| formula | space group | system | method | remark | result |
|---|---|---|---|---|---|
| tetragonal CsReO4 | I41/amd | - | r2SCAN shifted to the HSE06 gap | - | refractive index at 589 nm (E ⊥ c) 1.80; refractive index at 589 nm for light polarized along c 1.79 |
| tetragonal Sr3Ca4Mg | P4/mmm | - | r2SCAN | - | interband contribution to ε2 at 0.5 eV 55; interband contribution to ε2 at 0.75 eV 27; interband contribution to ε2 at 1 eV 16; interband contribution to ε2 at 1.25 eV 15; interband contribution to ε2 at 1.5 eV 10; interband contribution to ε2 at 2 eV 4.1 |
| tetragonal K4Ru2OBr10 | I4/mmm | - | HSE06 | - | calculated smallest direct band-gap energy Eg,dir 1.49 eV; calculated SOC-corrected band gap 1.35 eV |
| trigonal Tl2ReF6 | P-3m1 | - | r2SCAN | - | convex hull distance ΔE_hull 0.0 meV per atom; cohesive energy (E_coh) 4.13 eV/atom; ρ 7.87 g/cm^3; formation energy with SOC -2.192 eV/atom |
| orthorhombic SrPt5Ga2 | Immm | - | r2SCAN | - | Sr 4d PDOS at EF (states/eV/Sr atom) 0.18; Pt 5d PDOS at EF (states/eV/Pt atom) 0.28; Ga 4s PDOS at EF (states/eV/Ga atom) 0.062; Ga 4p PDOS at EF (states/eV/Ga atom) 0.22 |
| orthorhombic NiCuZn | Imm2 | - | r2SCAN | - | magnitude of the Cu quadrupole coupling constant 1.73 MHz; max. NQR freq. (Cu) 0.919 MHz; electric field gradient Vzz at Zn 2.36 ×10²¹ V/m²; quadrupole asymmetry parameter for zinc 0.05; magnitude of the Zn quadrupole coupling constant 6.95 MHz; max. NQR freq. (Zn) 2.08 MHz |
| cubic Cs2UBr6 | Fm-3m | - | r2SCAN+U | - | electron density-of-states effective mass 7.9 m0; effective density of states for electrons at T = 300 K 5.6e+20 per cm³; separation between the lowest conduction band and the next one of the same spin 0.00 eV; energy separation to the opposite-spin conduction band minimum 1.00 eV; hole effective mass 7.1 m0; mh* (DOS) 3.2 m0 |
| PrNiO3 | R-3c | - | r2SCAN | - | average spin moment per Ni atom including induced moments 1 μB |
| tetragonal CuFeAtO6 | P42nm | 57Fe Mössbauer resonance | r2SCAN | - | chemical isomer shift of Fe relative to metallic α-iron 0.39 mm/s; nuclear quadrupole splitting of Fe -0.45 mm/s; electric field gradient Vzz at Fe -2.69 ×10²¹ V/m²; quadrupole asymmetry parameter for iron 0.09; Fe spin moment within the atomic sphere 3.64 μB |
| Sc2Ir3Si | R-3m | - | r2SCAN | metallic, and in good metals electrons carry most of the heat | bulk/shear modulus ratio 2.23; vl 5.30 km/s; sound velocity vT (shear mode) 2.81 km/s; average sound velocity 3.14 km/s; Debye temperature 371 K; lower limit of lattice thermal conductivity 0.96 W m-1 K-1 |
| Y5Fe2 | C2/c | - | r2SCAN | - | Bader volume averaged over Y sites 22.6 Å^3; Bader volume averaged over Fe sites 37.1 Å^3 |
| Sr2CaTi3O9 | Fmm2 | - | r2SCAN | - | distance between the nearest titanium and oxygen atoms 1.91 Å; distance between the nearest calcium and oxygen atoms 2.44 Å; distance between the nearest strontium and oxygen atoms 2.54 Å |
| orthorhombic Cs2AgMnSe4 | Fddd | - | r2SCAN+rVV10 | - | volume magnetization μ0M 0.091 T; Fermi-level spin polarization 84 % |
| orthorhombic Na3GaBr4 | Cmmm | - | r2SCAN+rVV10 shifted to the HSE06 gap | - | a-axis refractive index at 589 nm 1.95; index of refraction along b at a wavelength of 589 nm 1.94; refractive index at 589 nm for light polarized along c 1.93 |
| tetragonal MnRh2Cu | P4/mmm | - | r2SCAN | - | K0 189 GPa |
| tetragonal Ta4Nb3Sn | P4/mmm | - | r2SCAN | - | 5d orbital population per Ta atom (occupied states) 4.0; centre of gravity of the occupied Ta 5d states with respect to the Fermi energy -1.85 eV; 4d orbital population per Nb atom (occupied states) 4.3; centre of gravity of the occupied Nb 4d states with respect to the Fermi energy -1.82 eV; 5s orbital population per Sn atom (occupied states) 1.2; centre of gravity of the occupied Sn 5s states with respect to the Fermi energy -8.63 eV |
| La3CuSnS7 | P63 | - | HSE06 | - | calculated smallest direct band-gap energy Eg,dir 2.90 eV; calculated SOC-corrected band gap 2.86 eV; calculated Eg^dir (with SOC) 2.89 eV |
| Pd14CuSi | Amm2 | - | r2SCAN | - | D(EF) 1.12 per eV per atom |
| orthorhombic ScMgPt | Pnma | - | r2SCAN | - | ωp 3.67 eV; vF,rms 4.54 ×10⁵ m/s; product of resistivity and mean free path 17.5 ×10⁻¹⁶ Ω m²; lowest Drude plasma frequency 2.91 eV; largest principal plasma frequency 4.45 eV; resistivity × MFP along the best axis 11.0 ×10⁻¹⁶ Ω m² |
| tetragonal FrGdSe4 | P4/nbm | - | r2SCAN+rVV10 shifted to the HSE06 gap | - | RI (long-wavelength limit) 2.58; electronic part of the relative permittivity (εel) 6.67; RI at 589 nm 2.90; double refraction at long wavelengths 0.459; birefringence (λ = 589 nm) 0.681; direct absorption edge (α = 1 μm⁻¹) 2.25 eV |
| monoclinic Rb3Ca2UO6 | C2/m | - | HSE06 | - | calculated smallest direct band-gap energy Eg,dir 3.96 eV |
| orthorhombic MnPaSe3 | Cmcm | - | r2SCAN | - | electric field gradient Vzz at Mn -3.79 ×10²¹ V/m²; quadrupole asymmetry parameter for manganese 0.01; magnitude of the Mn quadrupole coupling constant 30.2 MHz; max. NQR freq. (Mn) 9.06 MHz |
| tetragonal ZrFeNiSi2 | I-4m2 | - | r2SCAN | - | net spin moment 0.00 μB/atom |
| tetragonal CsK2NbO4 | I-42m | - | r2SCAN | - | mh* (ab plane) 8.5 m0; hole effective mass along [001] 26 m0 |